Computed values

Q: What does r²SCAN+rVV10 give for a freestanding (001)-oriented Hf0.5Zr0.5O2 thin film 5 cation layers thick, cut from the ferroelectric orthorhombic Pca2_1 phase (bulk polarization along c, layer-by-layer Hf/Zr ordering, no adsorbates, face labels follow the as-cut polarization) (remark: this method missed its lab check; the film left that phase as it relaxed, and what it became depends on the search)?
A: The percentage change from bulk in the separation of cation layers 1 and 2 (labelled from the positively polarised face) is 5.2 %, the percentage change from bulk in the separation of cation layers 2 and 3 (labelled from the positively polarised face) is 5.1 %, the percentage change from bulk in the separation of cation layers 3 and 4 (labelled from the positively polarised face) is 4.1 % and the percentage change from bulk in the separation of cation layers 4 and 5 (labelled from the positively polarised face) is 7.6 %.